{"formula": "cubic Y2O3", "case": "O-site F, net spin 1 μB at charge 0 and 0 μB at charge -1, in a metastable form at charge -1", "xc": "DD-r2SCAN", "remark": "a lower electronic state was found; the host also self-traps holes; such values missed their lab check", "vertical photoluminescence energy for hole capture at charge -1 [eV]": 5.42}
{"formula": "HCOOH(ads) → HCOO(ads) + H(ads) on Ir(211) at a CH2CHCH2 precoverage of 1.8 nm⁻²", "case": "1.09 nm² cell", "xc": "harmonic transition-state theory on r2SCAN+rVV10//rev-vdW-DF2", "remark": "the same calculation in rev-vdW-DF2 missed its lab check on clean surfaces' barriers; the barrier may be too low, as DFT didn't follow the whole path", "log10 kf(200 °C) in s⁻¹": 11.5, "log10 kf(300 °C) in s⁻¹": 11.9, "log10 kf(400 °C) in s⁻¹": 12.1, "log10 of the reverse reaction rate per site in s⁻¹ at unit coverages and 300 °C": 0.0}
{"formula": "product-complex minimum on the gas-phase potential energy surface for the protolysis HfH3(CH3O) + H2 → HfH4 + CH3OH", "case": "singlet", "xc": "PBE0-D3(BJ)//ωB97X-D3(BJ)", "remark": "not checked against measurements", "ΔH_298 with respect to the isolated reactants [kJ/mol]": 134.8}
{"formula": "pristine molybdenum (110) substrate", "case": "C atom (bonded to 3 H, and to 2 Mo of the surface) of intact adsorbed AlHMe2, coverage 0.89 per nm²", "xc": "PBEsol ΔSCF on r2SCAN+rVV10 geometries", "remark": "not checked against measurements; partly dissociated, with a bond stretched by over 18%; at best metastable, as a reacted form is lower", "core-level C 1s binding-energy shift (relative to C bonded to 3 H and Al in gaseous AlHMe2, after adding the adsorbate-free surface's work function) [eV]": -0.84}
{"formula": "3-layer stack of α-In2Se3-type In2S3 (fourfold side down) in AbBcA BcCaB CaAbC stacking", "case": "sites lettered from the bottom, anions in capitals", "xc": "r2SCAN+rVV10", "remark": "not checked against measurements; rough, as the gap is nearly or fully closed", "difference in mean electrostatic potential at the atomic sites (layer 2 minus layer 1, counted from the bottom) [mV]": -979.0, "interlayer charge transfer (electrons moving from layer 1 up to layer 2) [×10¹² cm⁻²]": -15.27, "difference in mean electrostatic potential at the atomic sites (layer 3 minus layer 2, counted from the bottom) [mV]": -968.6, "interlayer charge transfer (electrons moving from layer 2 up to layer 3) [×10¹² cm⁻²]": -15.66}
{"formula": "fluorine interstitial near the heterointerface of an amorphous HfO2 film on amorphous InGa3Zn2O8", "case": "0.1 Å into the amorphous HfO2 from interface 1, bonded to 1 Hf + 1 Zn at charge +1, bonded to 2 Hf + 1 Zn at charge -1", "xc": "TASK", "remark": "one site in one model; one charge is only metastable; the glass itself may hold the carrier; involves a charge at which the stack's own anions bond to each other; the same calculation in HSE06 missed its lab check", "(+1/0) charge transition level above the a-InGa3Zn2O8 VBM [eV]": -0.22}
{"formula": "pristine Rh(111) slab", "case": "band of the symmetric In-C stretch of CH3 bonded to In (one mode per cell) at the reacting site after the step InMe3 → InMe2* + Me*, 1.0 nm² cell", "xc": "DFT-PBEsol", "remark": "such values missed their lab check in r2SCAN+rVV10; the product may have lower forms", "band position (harmonic approximation) [cm-1]": 441}
{"formula": "rutile TiO2", "case": "H interstitial neighboring Ti-site Al, charge -1, spin 1/2, about C1 symmetry, nucleus: O with 3 Ti at 1.88 to 2.03 Å, 2.03 Å from the atom with the most spin", "xc": "DD-PBE0 on HSE06 geometries", "isotropic hyperfine parameter a for ¹⁷O [MHz]": 5.01, "¹⁷O anisotropic hfi parameter (A∥ − a)/2 [MHz]": -2.32, "e²qQ/h for ¹⁷O [MHz]": 1.23, "atomic spin population (Voronoi partitioning) [electrons]": 0.013}
{"formula": "Mn diffusion along the coincidence interface of Cu(111) with bcc Ta(110)", "case": "matched at 14:10 surface cells, rotated by 10.2°, Ta strained by 3.1% and -2.7%", "xc": "DFT-r2SCAN", "remark": "this method missed its lab check; an idealized interface; may depend on the cell's width", "diffusion barrier of the Mn_CuV_Cu pair along [-101] [eV]": 1.18, "diffusion barrier of the Mn_CuV_Cu pair along [1-21] [eV]": 1.18}
{"formula": "amorphous InZnO_x (In/Zn = 1/2)", "case": "Zn atom (bonded to 4 O; 2.41 Å from the defect) at interstitial H (charge -1; as a hydroxyl; nearest metals Zn at 2.4 Å, Zn at 2.5 Å, Zn at 2.5 Å, Zn at 2.5 Å and In at 3.1 Å)", "xc": "LAK on r2SCAN geometries", "remark": "such values missed their lab check; a learned potential made the glass; it may ionize in a larger cell; metals trap two of the electrons, and in HSE06 such forms are almost never as stable as charge +1; includes a lasting rearrangement of the glass", "⁶⁷Zn quadrupolar coupling constant C_Q [MHz]": -19.2}
{"formula": "dissociation of adsorbed SiH2Cl2 into adsorbed SiH2Cl and adsorbed Cl on Ni-terminated δ-Ni2Si(100), axes ordered b < a < c, at a CO precoverage of 5.7 nm⁻²", "case": "1.05 nm² cell", "xc": "r2SCAN+rVV10//rev-vdW-DF2", "remark": "the same calculation in rev-vdW-DF2 missed its lab check on clean surfaces' barriers; the barrier may be too high, as the path starts above the reactants' lowest state; the saddle has no imaginary mode on a rigid slab; the layer rearranges into a higher form than its reference, and a lower one may exist; the barrier may be too low, as DFT didn't follow the whole path", "ETS relative to the gas-phase reactant [eV]": -0.49, "difference in gas-referenced transition-state energy between the covered and clean surfaces (covered − clean) [eV]": 1.00}
{"formula": "zinc-blende InP", "case": "P antisite on the In site neighboring In-site Mg, charge +1, Cs symmetry, local vibrational mode: the 2nd highest of 12 found about its light atoms", "xc": "HSE06 at r2SCAN's lattice", "remark": "further local modes may be missing", "ω_harm (64-site cell, 1 k-point) [cm-1]": 399}
{"formula": "O-precovered Ru(0001) (0.25 ML, hcp sites, 2×2)", "case": "C atom (in C13H17HfO; bonded to H, 2 C and Hf; one of 8 alike) of reacted Hf(MeCp)2Me(OMe) (split into C13H17HfO (on O) and CH3 (on Ru)), coverage 0.57 per nm²", "xc": "r2SCAN ΔSCF on r2SCAN+rVV10 geometries", "remark": "not checked against measurements; other products may be lower; a charge-transfer final state, so the main line may lie higher", "core-level C 1s binding-energy shift (relative to C bonded to H, 2 C and Hf in gaseous Hf(MeCp)2Me(OMe), a mean over 8 such atoms, after adding the adsorbate-free surface's work function) [eV]": 0.01, "final-state (screening) part of the C 1s shift (relative to C bonded to H, 2 C and Hf in gaseous Hf(MeCp)2Me(OMe), a mean over 8 such atoms, after adding the adsorbate-free surface's work function) [eV]": -1.45}
{"formula": "clean Si0.75Ge0.25(001)(2×1)", "case": "band of the antisymmetric As-H stretch of AsH2 bonded to Si (one mode per cell) at the reacting site after the step AsH3(g) → AsH2* + H* (at the two atoms of one dimer (bare Si and bare Si)), 2.4 nm² cell", "xc": "DFT-PBEsol", "remark": "not checked against measurements; the product may have lower forms; rough, from few k-points", "infrared intensity per cell, sum of the two in-plane polarizations [km/mol]": 35}
{"formula": "MoS2", "case": "recoiling Mo atom, 2H polytype, bonded to 6 S, 150-atom cell at 0 K, at r2SCAN+rVV10's lattice, kicked along [-1 0.52 0.48 0.11], 36° from pointing at a bonded neighbour, on a line that passes 0.9 Å from the Mo atom 3.0 Å ahead", "xc": "r2SCAN molecular dynamics", "peak kinetic energy of the most energetic secondary recoil for a primary recoil of 32.6 eV [eV]": 7.8, "peak kinetic energy of the most energetic secondary recoil for a primary recoil of 35.7 eV [eV]": 8.6}
{"formula": "aqueous [Hg(C5H7O2)(OH)]", "case": "linear, singlet, ligand bound by 1 C; ligand, in any protonation state: acetylacetonate", "xc": "B3LYP-D4/C-PCM with no outer waters", "Hg–C(ligand) distance [Å]": 2.125, "d(Hg–OH) [Å]": 2.031}
{"formula": "ordered Ga0.125Al0.875N", "sg": "Cm", "case": "Ga-site Pb, an ordered alloy", "xc": "DD-RSH-CAM", "remark": "spin-orbit coupling matters here, and is left out; a charge may not be stable; this method missed its lab check", "(+/0) thermodynamic transition level above the valence band edge [eV]": 4.12, "(+/0) thermodynamic transition level below the conduction band edge [eV]": 1.87, "(0/−) thermodynamic transition level above the valence band edge [eV]": 4.30, "(0/−) thermodynamic transition level below the conduction band edge [eV]": 1.69}
{"formula": "amorphous Ga-Zn oxide (Ga:Zn = 1:5)", "case": "O atom (bonded to 1 Ga and 3 Zn; 3.59 Å from the defect) at an O vacancy (charge +2; the missing O was bonded to 4 Zn; nearest metals Zn at 2.0 Å, Zn at 2.2 Å, Zn at 2.6 Å, Zn at 2.9 Å and Zn at 3.3 Å)", "xc": "DFT-r2SCAN", "remark": "such values missed their lab check; a learned potential made the glass", "nuclear quadrupole coupling constant C_Q of ¹⁷O [MHz]": 1.78, "asymmetry parameter of the nuclear quadrupole interaction": 0.66}
{"formula": "ZrO2 on SiO2/Si(001)", "case": "interstitial O (charge -2; 3.2 Å into the amorphous ZrO2 from the SiO2/ZrO2 interface nearest the channel's lower face; nearest its centre are O at 0.0 Å, Zr at 2.0 Å and Zr at 2.2 Å) in a stack", "xc": "PBEsol on HSE06 geometries", "remark": "atoms' shifts narrowly missed their lab check; one small model of the interface; includes a wider rearrangement of the stack", "initial-state contribution to the defect-induced O 1s binding-energy shift of an atom 2.7 Å from the defect's center [eV]": 0.13, "initial-state contribution to the defect-induced O 1s binding-energy shift of an atom 3.0 Å from the defect's center [eV]": 0.02, "initial-state contribution to the defect-induced Zr 3d binding-energy shift of an atom 3.0 Å from the defect's center [eV]": -0.05, "defect-induced initial-state O 1s binding-energy shift for one atom 3.1 Å from the defect center (lower-valued of 2 site types at that distance) [eV]": 0.10, "defect-induced O 1s XPS binding energy shift in the initial-state approximation for the one atom of the higher-valued of 2 types located 3.1 Å from the center of the defect [eV]": 0.16, "initial-state contribution to the defect-induced O 1s binding-energy shift of an atom 3.2 Å from the defect's center [eV]": -0.07}
{"formula": "reaction Al(CH3)* → Al* + CH3* on Al-terminated γ-TiAl(110) precovered with 11.0 C per nm²", "case": "1.37 nm² cell", "xc": "harmonic transition-state theory on optB88-vdW//rev-vdW-DF2", "remark": "the same calculation in rev-vdW-DF2 missed its lab check on clean surfaces' barriers; the surface itself rearranges; the layer rearranges into a lower form than its reference; the layer has a lower arrangement that the search missed; the saddle has no imaginary mode on a rigid slab; counts from the reactant's rearranged layer; may include a further rebuilding of the surface; may be too fast, as any rise to the separated fragments isn't counted", "log10 kf(200 °C) in s⁻¹": 0.7, "log10 kf(300 °C) in s⁻¹": 2.6, "log10 kf(400 °C) in s⁻¹": 4.0}
{"formula": "amorphous InZnO_x (In/Zn = 1/3)", "case": "Zn atom (neighbours O at 1.87, 1.87 and 1.90 Å; nearest metal Zn at 2.74 Å; 3.6 Å from the defect) at interstitial H (charge +1; as a hydroxyl; nearest metals Zn at 2.4 Å, Zn at 2.5 Å, In at 2.6 Å, In at 2.9 Å and Zn at 2.9 Å)", "xc": "HSE06 ΔSCF on r2SCAN geometries", "remark": "not checked against measurements; a learned potential made the glass; includes a lasting rearrangement of the glass; without the cell's charged background, about 0.2 eV higher per unit of positive charge", "Zn 2p core-level shift (CLS) from the mean Zn binding energy in the pristine film [eV]": 0.53}
{"formula": "monoclinic HfO2", "sg": "P21/c", "case": "O vacancy neighboring Hf-site Ba, charge -3, spin 1/2, on the O site with 3 Hf at a mean 2.08 Å, about C1 symmetry, nucleus: Ba with 7 O at 2.39 to 3.08 Å, part of the defect, 3.39 Å from the atom with the most spin", "xc": "r2SCAN on HSE06 geometries", "remark": "the isotropic part lacks core polarization", "isotropic ¹³⁷Ba hyperfine coupling a [MHz]": 0.46, "anisotropic ¹³⁷Ba hyperfine parameter b (A∥ = a + 2b) [MHz]": 9.02}
{"formula": "pristine (111) facet of Al", "case": "ordered monolayer of the thiol C11H25NS (R-SH → RS* + ½ H2, R = 11-aminoundecyl)", "xc": "rev-vdW-DF2", "remark": "this kind of calculation missed its lab check", "molecular areal density of lowest energy per molecule (candidates 3.63, 4.15 and 4.84) [molecules/nm²]": 3.63}
{"formula": "Cu", "sg": "Fm-3m", "case": "Ni-H pair (Ni on Cu's site and interstitial H), 108-site supercell, 1.64 Å apart, sharing 4 host neighbours, H beside 5 Cu", "xc": "DFT-r2SCAN", "minimum H-Cu distance [Å]": 1.84}